[DFT-LDA] InGaPAs in R3m, +1.5% biaxial strain in the (0001) plane: strain energy = 4.886 meV/atom, mean in-plane normal stress in the tension-positive convention = 2.140 GPa
[r²SCAN+D3(BJ)] tetragonal CaO6SrTi2 in I-42m, +4.5% shear, axes [100] and [001]: strain energy = 6.624 meV/atom, shearing stress (τ) = 4.896 GPa